First-principles data

| Crystal | Space group | Case | Theory | Remark | Formation energy [eV] |
|---|---|---|---|---|---|
| Cd7STe6 | R3m | neutral Te vacancy (site 5 of 6), 42-atom cell, from the pure elements | TM | doubtful: it includes the strain energy of another functional's geometry | 2.61 |
| Cu2La2P3 | P-1, no. 2 | neutral vacancy on the copper sublattice (V(Cu)) (5-fold site), relative to the pure elements, supercell of 28 atoms | HSE06 | doubtful: it includes the strain energy of another functional's geometry | 1.62 |
| Pb7S5Se2 | I4/mmm, no. 139 | neutral lead-on-selenium antisite (Pb(Se)), relative to the pure elements, supercell of 28 atoms | r2SCAN+rVV10 | - | 2.37 |
| YRuIrSi2 | I-4m2 | neutral Ru vacancy, 25-atom cell, from the pure elements | GGA-PBEsol | - | 2.17 |
| RhCrTi2 | P4/mmm, no. 123 | neutral vacancy on the chromium sublattice (V(Cr)), relative to the pure elements, supercell of 32 atoms | HSE06 | doubtful: it includes the strain energy of another functional's geometry | 1.08 |
| Sn3GeO5 | P21, no. 4 | neutral vacancy on the oxygen sublattice (V(O)) (site 4 of 5), relative to the pure elements, supercell of 36 atoms | r²SCAN | - | 3.44 |
| ordered Hf0.75Ti0.25S1.75Se0.25 | Cm, no. 8 | neutral vacancy on the sulfur sublattice (V(S)) (site 6 of 7), relative to the pure elements, supercell of 36 atoms | SevenNet-l3i5 (machine-learned potential) | doubtful: it includes the strain energy of another functional's geometry | 2.36 |
| Ge10SiC | Cm, no. 8 | neutral germanium self-interstitial (Ge(i)), relative to the pure elements, supercell of 36 atoms | HSE06 | doubtful: it includes the strain energy of another functional's geometry | 0.85 |
| V6PtGa | Pm-3 | neutral V vacancy, 32-atom cell, from the pure elements | GGA-PBEsol | - | 2.48 |
| CuBa2Ge3 | Fmmm, no. 69 | neutral vacancy on the barium sublattice (V(Ba)) (next to 2 Cu and 10 Ge), relative to the pure elements, supercell of 24 atoms | GGA-PBEsol | - | 3.43 |
| Ga9Zn3Sr | P-1, no. 2 | neutral hydrogen interstitial defect (H(i)), relative to the pure elements, supercell of 26 atoms | HSE06 | doubtful: it includes the strain energy of another functional's geometry | 0.46 |
| HfBa6O8 | Fm-3m, no. 225 | neutral vacancy on the oxygen sublattice (V(O)) (5-fold site), relative to the pure elements, supercell of 30 atoms | MS1 | doubtful: it includes the strain energy of another functional's geometry | 5.76 |
| Cu2PtSc4Mg | R-3m, no. 166 | neutral vacancy on the scandium sublattice (V(Sc)) (8-fold site), relative to the pure elements, supercell of 32 atoms | PET-OMat-S (machine-learned potential) | - | 1.30 |
| ordered Cd0.125Hg0.375Zn0.5S | P3m1, no. 156 | neutral vacancy on the sulfur sublattice (V(S)) (site 6 of 8), relative to the pure elements, supercell of 48 atoms | GGA-PBEsol | - | 3.52 |
| Mg3La3AuIn2 | P31m | neutral Mg-on-In antisite, 27-atom cell, from the pure elements | optB86b-vdW | doubtful: it includes the strain energy of another functional's geometry | 1.33 |
| AlAg6Mg | P4/mmm, no. 123 | neutral vacancy on the aluminum sublattice (V(Al)), relative to the pure elements, supercell of 32 atoms | r²SCAN | - | 0.98 |